Relaxed structures from a DFT study of randomly placed Mg atoms on Si sites in NiSi (Pnma); 6.2 per 100 lattice sites, or 12% of the Si sites

They can include metastable forms, forms that only their symmetry keeps from distorting, and reference structures, such as a clean host or a free molecule. Many lattices were held, and may come from another functional. Learned potentials proposed many of the starting structures, and made any amorphous part.

A periodic cell (12 Mg, 96 Ni and 84 Si atoms), relaxed in PBEsol with the lattice free:
192
Lattice="-0.0034 6.4061 -11.3787 -10.6416 -6.3911 -5.6834 -10.6367 6.3898 5.6761" pbc="T T T"
Ni -10.681 -0.836 -15.295
Si -12.296 0.812 -14.77
Si -14.37 2.462 -13.663
Mg -8.997 2.399 -13.575
Ni -10.719 0.657 -13.162
Ni -5.461 4.152 -13.161
Ni -15.845 4.267 -13.198
Ni -10.675 4.181 -13.123
Ni -13.219 0.793 -12.518
Ni -13.181 4.034 -12.479
Ni -7.866 0.55 -12.362
Ni -7.927 4.251 -12.388
Si -11.552 2.407 -11.929
Si -6.371 2.407 -11.938
Si -11.683 -0.877 -11.831
Si -11.615 5.699 -11.779
Si -16.925 5.645 -11.704
Si -6.308 5.687 -11.719
Si -4.444 4.068 -11.075
Si -9.71 -2.287 -11.046
Si -14.893 0.834 -11.042
Si -9.667 0.755 -11.024
Si -9.673 4.045 -10.963
Mg -14.947 4.004 -10.684
Ni -8.02 2.398 -10.356
Ni -18.803 5.845 -10.39
Ni -7.984 -0.851 -10.281
Ni -13.342 -0.836 -10.295
Ni -13.171 2.271 -10.331
Ni -2.76 5.584 -10.275
Ni -13.237 5.803 -10.266
Ni -8.052 5.664 -10.238
Ni -10.636 2.355 -9.667
Ni -5.422 2.475 -9.668
Ni -10.606 -3.739 -9.584
Ni -10.685 -0.782 -9.639
Ni -5.397 5.531 -9.596
Ni -10.688 5.653 -9.597
Ni -15.96 5.982 -9.562
Ni -15.93 2.034 -9.484
Mg -17.561 4.01 -9.262
Si -12.323 4.009 -9.093
Si -6.946 0.793 -9.029
Si -7.061 4.006 -8.961
Si -1.713 3.985 -8.985
Si -12.328 -2.376 -8.868
Si -12.315 0.742 -8.944
Si -17.728 7.179 -8.887
Si -12.292 7.301 -8.873
Si -7.001 7.175 -8.842
Si -8.894 -0.748 -8.179
Si -3.74 2.474 -8.168
Si -19.63 5.621 -8.183
Si -14.327 -0.749 -8.121
Si -14.22 2.365 -8.136
Si -8.945 2.384 -8.132
Si -3.555 5.526 -8.148
Si -9.03 5.561 -8.1
Si -14.238 5.677 -8.136
Si -8.859 8.764 -8.017
Mg -14.355 8.786 -7.941
Ni -10.496 -2.213 -7.5
Ni -10.589 0.752 -7.488
Ni -5.286 0.805 -7.467
Ni -10.626 3.937 -7.504
Ni -15.792 4.017 -7.491
Ni -5.14 6.964 -7.541
Ni -10.503 10.188 -7.48
Ni -15.963 0.767 -7.357
Ni -5.34 4.108 -7.416
Ni -16.005 7.048 -7.354
Ni -10.631 7.254 -7.371
Ni -13.201 4.007 -6.859
Ni -13.35 -2.211 -6.752
Ni -7.911 0.783 -6.834
Ni -2.708 3.947 -6.761
Ni -7.924 4.001 -6.755
Ni -18.59 4.16 -6.787
Ni -8.135 7.062 -6.751
Ni -7.884 -2.263 -6.734
Ni -13.28 0.762 -6.744
Ni -7.919 10.496 -6.707
Ni -13.258 10.559 -6.723
Ni -13.149 7.016 -6.621
Mg -11.735 -4.061 -6.374
Si -11.607 2.363 -6.162
Si -16.987 2.486 -6.179
Mg -6.288 8.731 -6.249
Si -11.609 -0.835 -6.097
Si -6.243 -0.756 -6.114
Si -6.261 2.394 -6.094
Si -11.561 5.494 -6.058
Si -11.72 8.887 -6.068
Si -16.847 5.476 -6.039
Si -6.372 5.715 -6.04
Si -14.927 3.971 -5.368
Si -9.708 -5.448 -5.332
Si -9.617 -2.41 -5.269
Si -9.715 0.731 -5.332
Si -9.572 3.938 -5.265
Si -9.572 10.403 -5.259
Si -15.001 -2.438 -5.244
Si -4.265 0.747 -5.179
Si -15.015 0.825 -5.21
Si -4.474 4.072 -5.185
Si -14.929 7.155 -5.218
Si -9.897 7.21 -5.16
Ni -8.079 2.168 -4.723
Ni -18.729 2.667 -4.698
Ni -13.52 8.973 -4.721
Ni -8.009 -4.045 -4.65
Ni -13.321 -0.806 -4.6
Ni -8.006 -0.707 -4.641
Ni -13.298 2.435 -4.649
Ni -2.797 2.637 -4.608
Ni -13.345 5.356 -4.596
Ni -8.18 5.834 -4.626
Ni -8.182 8.534 -4.596
Ni -13.464 -3.995 -4.517
Ni -10.724 -3.909 -3.953
Ni -15.887 -0.859 -3.957
Ni -10.66 2.376 -3.984
Ni -15.933 2.551 -3.99
Ni -10.701 -0.834 -3.931
Ni -5.429 -0.815 -3.937
Ni -5.276 2.285 -3.913
Ni -10.64 5.378 -3.897
Ni -15.898 5.511 -3.888
Ni -5.311 5.812 -3.936
Ni -10.619 8.99 -3.91
Mg -17.668 0.816 -3.496
Mg -7.015 4.04 -3.466
Mg -1.661 0.742 -3.423
Mg -12.288 7.244 -3.361
Si -12.349 -2.437 -3.279
Si -7.082 -2.401 -3.327
Si -12.295 0.822 -3.323
Si -6.989 0.824 -3.263
Si -17.602 3.993 -3.256
Si -12.321 3.94 -3.16
Si -7.065 7.173 -3.164
Si -8.972 -0.798 -2.47
Si -14.319 2.328 -2.491
Si -8.873 2.312 -2.491
Si -3.702 -0.871 -2.45
Si -14.17 -0.763 -2.423
Si -19.491 2.574 -2.413
Si -8.835 8.89 -2.403
Si -3.611 2.409 -2.337
Si -14.188 5.589 -2.278
Si -9.034 5.63 -2.317
Ni -20.823 0.886 -2.057
Ni -10.468 3.773 -1.854
Ni -15.842 0.705 -1.754
Ni -10.593 0.841 -1.786
Ni -15.918 3.994 -1.756
Ni -10.627 10.318 -1.782
Ni -5.361 0.812 -1.73
Ni -5.237 3.986 -1.71
Ni -10.391 7.476 -1.669
Ni -7.952 0.74 -1.063
Ni -2.936 0.678 -1.062
Ni -18.539 0.777 -1.1
Ni -13.216 0.878 -1.1
Ni -13.382 3.772 -1.084
Ni -7.957 3.941 -1.083
Ni -13.401 7.421 -1.047
Ni -7.943 7.18 -0.936
Mg -11.654 5.616 -0.587
Si -16.974 2.326 -0.53
Si -11.59 2.428 -0.405
Si -6.329 2.42 -0.434
Si -6.316 5.532 -0.379
Si -11.653 8.772 -0.337
Si -9.675 3.874 0.341
Si -9.652 0.831 0.448
Si -14.91 0.888 0.395
Si -15.108 3.826 0.44
Si -4.419 0.797 0.533
Si -9.66 7.199 0.655
Ni -13.55 5.29 1.042
Ni -8.089 5.332 1.029
Ni -7.971 2.394 1.143
Ni -13.265 2.451 1.082
Ni -16.158 2.285 1.715
Ni -10.613 2.398 1.793
Ni -5.39 2.405 1.848
Ni -10.545 5.349 1.799
Si -12.3 4.037 2.492
Si -6.947 4.042 2.494
Si -8.912 5.492 3.273
Mg -11.504 5.733 5.022

A periodic cell (12 Mg, 96 Ni and 84 Si atoms), relaxed in PBEsol with the lattice free:
192
Lattice="-0.0023 -0.0074 -11.3188 -10.6013 -9.6427 -0.0087 -10.5966 9.638 0.0045" pbc="T T T"
Si -14.926 -2.373 -11.015
Si -4.192 0.859 -11.006
Si -14.866 3.972 -10.992
Si -9.644 -5.637 -10.917
Si -9.537 -2.329 -10.947
Si -4.387 3.913 -10.88
Si -9.672 7.227 -10.91
Si -4.333 -2.321 -10.803
Si -20.166 0.813 -10.816
Si -14.958 0.764 -10.837
Si -9.594 3.934 -10.824
Mg -9.816 0.782 -10.685
Ni -8.002 -4.154 -10.384
Ni -13.287 -4.104 -10.392
Ni -8.064 5.736 -10.373
Ni -7.989 -0.627 -10.278
Ni -8.117 2.283 -10.287
Ni -13.3 5.684 -10.316
Ni -7.974 -7.206 -10.198
Ni -18.572 -0.853 -10.206
Ni -13.354 -0.804 -10.194
Ni -2.581 -0.693 -10.23
Ni -13.308 2.34 -10.243
Ni -13.211 -7.244 -10.14
Ni -15.878 -3.917 -9.734
Ni -10.589 -3.915 -9.666
Ni -5.225 -4.167 -9.624
Ni -5.178 -0.535 -9.566
Ni -15.886 2.466 -9.576
Ni -10.702 5.576 -9.616
Ni -10.644 -7.234 -9.499
Ni -10.798 -1.071 -9.487
Ni -15.958 -0.895 -9.53
Ni -5.106 2.206 -9.475
Ni -10.875 2.636 -9.514
Ni -10.551 8.823 -9.538
Mg -6.85 -2.348 -9.072
Mg -6.894 3.952 -9.085
Si -12.37 -2.534 -8.951
Si -12.244 7.244 -8.97
Si -12.21 -5.559 -8.911
Si -6.94 -5.577 -8.898
Si -17.597 -2.537 -8.915
Si -17.54 0.811 -8.895
Si -12.265 0.76 -8.941
Si -6.968 0.883 -8.915
Si -12.417 4.113 -8.919
Si -1.619 0.824 -8.785
Si -14.223 -4.091 -8.238
Si -8.966 -0.762 -8.187
Si -8.962 5.499 -8.169
Si -8.968 -7.213 -8.075
Si -8.786 -3.917 -8.082
Si -3.488 -0.712 -8.111
Si -14.107 2.391 -8.081
Si -19.396 -0.883 -7.964
Si -14.266 5.645 -8.014
Si -14.326 -0.913 -7.935
Mg -8.971 2.408 -7.852
Si -3.579 2.421 -7.868
Ni -10.414 -5.372 -7.552
Ni -15.825 -2.715 -7.553
Ni -10.418 -9.006 -7.474
Ni -4.968 -2.193 -7.473
Ni -15.762 0.977 -7.499
Ni -15.75 3.839 -7.468
Ni -10.604 -2.53 -7.41
Ni -10.665 0.626 -7.429
Ni -10.697 4.17 -7.398
Ni -10.568 7.213 -7.422
Ni -5.262 0.719 -7.346
Ni -5.21 4.096 -7.318
Ni -7.938 -5.752 -6.769
Ni -13.301 -5.449 -6.756
Ni -13.189 -2.578 -6.803
Ni -13.21 0.76 -6.754
Ni -13.127 7.27 -6.752
Ni -8.088 -2.205 -6.731
Ni -7.817 0.539 -6.658
Ni -18.55 0.946 -6.748
Ni -13.225 4.042 -6.715
Ni -8.019 6.979 -6.746
Ni -2.666 0.719 -6.645
Ni -7.883 4.253 -6.585
Mg -11.549 -7.148 -6.276
Mg -6.3 -3.928 -6.335
Mg -16.888 -0.879 -6.29
Si -11.547 2.388 -6.208
Si -6.382 2.427 -6.207
Si -11.548 -4.1 -6.074
Si -6.228 -0.974 -6.069
Si -11.623 -0.934 -6.123
Si -0.934 -0.773 -6.087
Si -16.843 2.416 -6.078
Si -11.576 5.678 -6.036
Si -6.267 5.673 -5.98
Si -9.628 0.721 -5.292
Si -14.956 0.786 -5.281
Si -14.976 -5.541 -5.167
Si -9.563 -5.542 -5.226
Si -9.687 -2.488 -5.179
Si -4.248 -2.448 -5.245
Si -20.24 0.835 -5.239
Si -4.402 0.808 -5.172
Si -14.948 4.048 -5.187
Si -9.658 4.01 -5.238
Si -9.646 7.235 -5.185
Mg -14.902 -2.482 -4.97
Ni -7.981 -7.21 -4.613
Ni -13.167 -4.251 -4.576
Ni -7.993 -0.919 -4.575
Ni -18.683 -0.75 -4.551
Ni -2.651 -0.782 -4.602
Ni -13.258 -0.662 -4.615
Ni -8.028 2.335 -4.619
Ni -13.269 2.381 -4.648
Ni -2.819 2.46 -4.577
Ni -13.247 5.606 -4.587
Ni -8.006 -3.953 -4.545
Ni -8.077 5.646 -4.506
Ni -10.557 -7.171 -3.887
Ni -10.713 -4.099 -3.889
Ni -5.341 -3.949 -3.917
Ni -5.303 -0.912 -3.915
Ni -10.698 -0.822 -3.949
Ni -15.945 2.367 -3.902
Ni -10.606 2.358 -3.93
Ni -5.432 2.447 -3.907
Ni -10.663 5.611 -3.866
Ni -10.641 8.868 -3.88
Ni -16.21 -4.222 -3.809
Ni -16.02 -0.575 -3.803
Si -12.363 -2.436 -3.396
Si -17.56 -2.342 -3.357
Si -1.639 0.908 -3.355
Si -6.961 -5.564 -3.303
Si -6.986 0.723 -3.281
Si -12.295 0.839 -3.268
Si -12.273 3.958 -3.274
Si -12.283 -5.759 -3.19
Si -6.951 -2.434 -3.185
Si -17.641 0.845 -3.249
Si -7.15 3.909 -3.201
Si -12.268 7.244 -3.248
Si -8.976 -0.935 -2.469
Si -14.252 -0.791 -2.466
Si -3.525 -0.85 -2.463
Si -8.868 -7.176 -2.443
Si -19.529 -0.757 -2.379
Si -14.216 2.412 -2.429
Si -3.71 2.416 -2.4
Si -8.959 5.666 -2.373
Mg -14.232 -4.057 -2.251
Si -8.954 2.303 -2.268
Mg -14.233 5.653 -2.161
Mg -8.953 -3.975 -2.117
Ni -5.135 0.631 -1.901
Ni -10.531 -8.755 -1.777
Ni -15.963 -2.277 -1.796
Ni -10.74 -2.245 -1.805
Ni -10.637 0.697 -1.801
Ni -15.928 3.848 -1.757
Ni -5.341 3.945 -1.777
Ni -10.569 3.99 -1.767
Ni -10.554 7.278 -1.758
Ni -10.605 -5.819 -1.708
Ni -5.275 -2.163 -1.663
Ni -15.879 0.841 -1.718
Ni -8.012 0.567 -1.183
Ni -18.536 -2.367 -1.109
Ni -13.183 -2.212 -1.065
Ni -13.248 0.776 -1.079
Ni -2.522 0.815 -1.144
Ni -8.024 4.088 -1.075
Ni -13.155 -5.882 -0.981
Ni -7.817 -5.841 -1.017
Ni -7.738 -2.165 -0.951
Ni -2.508 -2.174 -0.959
Ni -18.52 0.87 -1.047
Ni -13.091 3.825 -1.031
Si -11.582 -4.018 -0.601
Si -6.244 -4.002 -0.549
Mg -6.351 2.255 -0.493
Si -11.609 5.627 -0.51
Si -6.269 5.601 -0.537
Si -16.91 -0.764 -0.419
Si -0.858 -0.707 -0.409
Si -11.542 2.35 -0.434
Si -11.526 -7.316 -0.318
Si -11.614 -0.791 -0.347
Si -6.207 -0.601 -0.306
Si -16.823 2.35 -0.334

A periodic cell (12 Mg, 96 Ni and 84 Si atoms), relaxed in PBEsol with the lattice free:
192
Lattice="5.3003 0.0112 -11.3207 10.6173 6.4574 5.6609 5.2932 -12.8999 0.0107" pbc="T T T"
Si 6.341 -2.386 -10.903
Mg 11.588 -12.099 -10.583
Ni 7.929 -4.089 -10.279
Ni 8.053 -0.972 -10.284
Ni 7.901 -7.112 -10.219
Ni 10.429 -10.212 -9.487
Ni 10.528 -7.314 -9.538
Ni 10.574 -4.019 -9.515
Ni 5.091 -1.093 -9.504
Si 8.793 0.813 -9.023
Si 8.8 -8.767 -8.927
Si 14.218 -8.772 -8.903
Si 8.96 -5.602 -8.879
Si 8.925 -2.502 -8.884
Si 12.231 -10.402 -8.102
Si 12.27 -7.249 -8.094
Si 6.951 -4.002 -8.133
Si 12.177 -0.71 -8.113
Si 6.984 -7.173 -8.018
Si 12.326 -4.001 -7.928
Mg 6.977 -0.869 -7.854
Mg 12.273 2.451 -7.846
Ni 10.589 -11.941 -7.434
Ni 10.57 -8.756 -7.396
Ni 15.863 -8.641 -7.378
Ni 15.96 -5.986 -7.405
Ni 10.656 -5.647 -7.374
Ni 5.219 -2.632 -7.41
Ni 10.617 -2.408 -7.378
Ni 10.449 0.688 -7.447
Ni 13.246 -8.804 -6.751
Ni 8.003 -8.797 -6.722
Ni 13.189 -5.787 -6.668
Ni 7.993 -5.53 -6.698
Ni 8.072 -2.719 -6.659
Ni 13.13 -2.194 -6.706
Ni 8.023 1.055 -6.682
Ni 18.647 -5.95 -6.574
Ni 13.359 0.563 -6.63
Ni 13.416 4.283 -6.597
Mg 14.915 -3.956 -6.369
Si 4.357 -0.82 -6.261
Si 14.885 2.438 -6.263
Si 9.69 2.521 -6.162
Si 9.612 -10.42 -6.104
Si 9.507 -0.841 -6.07
Si 9.623 -7.179 -6.032
Si 9.71 -4.078 -5.991
Si 14.963 -0.918 -6.015
Si 15.09 5.648 -6.046
Si 14.873 -7.225 -5.929
Si 11.493 -8.786 -5.265
Si 6.22 -2.536 -5.296
Si 16.957 -2.372 -5.293
Si 11.516 0.771 -5.299
Si 6.311 0.874 -5.251
Si 11.63 4.12 -5.271
Si 6.303 -8.846 -5.247
Si 16.847 -5.663 -5.207
Si 6.286 -5.633 -5.188
Si 11.561 -2.445 -5.192
Si 16.828 0.845 -5.217
Si 11.592 -5.645 -5.099
Ni 7.732 -0.991 -4.731
Ni 13.233 2.354 -4.685
Ni 7.848 2.71 -4.684
Ni 7.931 -10.458 -4.594
Ni 7.911 -7.201 -4.582
Ni 18.511 -4.03 -4.61
Ni 2.757 -0.682 -4.627
Ni 13.199 -7.317 -4.452
Ni 7.944 -4.033 -4.472
Ni 13.162 -4.018 -4.509
Ni 13.24 -0.828 -4.546
Ni 18.487 -7.232 -4.439
Ni 10.644 -0.857 -3.958
Ni 5.245 -0.808 -4.006
Ni 10.69 2.497 -4.033
Ni 15.84 2.521 -3.963
Ni 10.517 -10.424 -3.925
Ni 5.263 -7.292 -3.906
Ni 15.958 -3.934 -3.903
Ni 15.908 -0.858 -3.863
Ni 10.601 -7.276 -3.842
Ni 15.868 -7.286 -3.782
Ni 5.326 -4.061 -3.834
Ni 10.527 -3.999 -3.799
Mg 8.902 0.831 -3.52
Si 3.607 -2.435 -3.378
Si 8.906 -8.834 -3.258
Si 19.605 -5.631 -3.31
Si 14.311 0.806 -3.344
Si 3.635 0.852 -3.279
Si 14.096 3.946 -3.267
Si 14.262 -8.952 -3.156
Si 8.933 -5.66 -3.156
Si 14.281 -5.574 -3.233
Si 14.242 -2.454 -3.248
Si 8.916 -2.306 -3.206
Si 6.909 -0.76 -2.497
Si 12.346 2.307 -2.469
Si 6.95 2.417 -2.498
Si 6.947 -7.289 -2.434
Si 17.685 -3.977 -2.418
Si 12.353 -0.73 -2.449
Si 6.99 -10.494 -2.332
Si 7.056 -4.01 -2.253
Si 12.207 -3.913 -2.314
Si 1.781 -0.787 -2.336
Si 12.419 -7.309 -2.2
Si 17.517 -7.312 -2.217
Ni 10.765 -5.78 -1.817
Ni 16.054 -5.417 -1.802
Ni 5.323 -2.442 -1.799
Ni 15.996 -2.439 -1.758
Ni 10.684 -2.115 -1.768
Ni 5.31 0.847 -1.803
Ni 10.714 0.785 -1.777
Ni 15.965 0.861 -1.765
Ni 10.737 3.738 -1.841
Ni 5.338 -8.872 -1.746
Ni 10.632 -8.836 -1.745
Ni 5.365 -5.619 -1.743
Ni 7.99 -8.79 -1.069
Ni 7.893 -5.814 -1.065
Ni 18.628 -5.599 -1.087
Ni 13.265 -5.458 -1.081
Ni 2.739 -2.514 -1.119
Ni 13.272 -2.301 -1.086
Ni 7.903 -2.201 -1.069
Ni 2.794 0.833 -1.094
Ni 7.848 0.817 -1.143
Ni 13.401 0.789 -1.097
Ni 13.341 3.911 -1.103
Ni 13.227 -9.106 -1.017
Mg 9.571 -4.001 -0.555
Mg 14.954 -7.272 -0.547
Si 4.341 -0.845 -0.51
Si 15.007 -0.818 -0.463
Si 9.6 -10.412 -0.449
Si 4.379 -7.201 -0.402
Si 9.666 -7.196 -0.415
Si 4.383 -4.018 -0.411
Si 14.947 -3.992 -0.387
Si 9.565 -0.674 -0.369
Si 9.624 2.318 -0.394
Si 14.968 2.353 -0.343
Si 11.663 0.834 0.329
Si 6.263 -8.88 0.412
Si 16.907 -5.598 0.422
Si 11.596 -5.532 0.437
Si 6.1 0.852 0.388
Si 11.561 -9.027 0.533
Si 6.195 -5.713 0.458
Si 6.329 -2.431 0.5
Si 11.467 -2.321 0.53
Mg 11.605 3.967 0.671
Ni 12.883 -7.281 0.871
Ni 13.147 -3.772 0.936
Ni 7.717 -0.583 0.983
Ni 7.851 2.138 0.996
Ni 7.949 -10.304 1.077
Ni 7.919 -7.18 1.085
Ni 7.725 -4.256 1.135
Ni 13.297 -0.806 1.055
Ni 13.32 2.252 1.102
Ni 10.506 -7.239 1.72
Ni 5.192 -0.823 1.717
Ni 10.683 -0.575 1.742
Ni 10.623 -4.107 1.805
Ni 15.981 -3.919 1.764
Ni 10.543 2.047 1.83
Ni 5.125 2.381 1.764
Ni 16.103 -7.002 1.881
Mg 9.034 4.064 2.143
Mg 14.165 -5.624 2.208
Mg 8.919 -2.353 2.228
Si 14.235 -2.472 2.421
Si 14.301 0.77 2.437
Si 8.966 -5.576 2.479
Si 8.864 0.705 2.493
Si 12.329 -7.334 3.158
Si 12.433 -0.735 3.215
Si 12.278 2.357 3.225
Mg 12.282 -4.073 3.576
Ni 10.814 -2.066 3.854
Ni 10.797 4.038 3.908
Ni 16 -5.612 3.976
Ni 10.664 0.679 3.97
Ni 13.34 0.84 4.614
Ni 13.446 -2.217 4.662
Si 14.86 -4.088 5.176
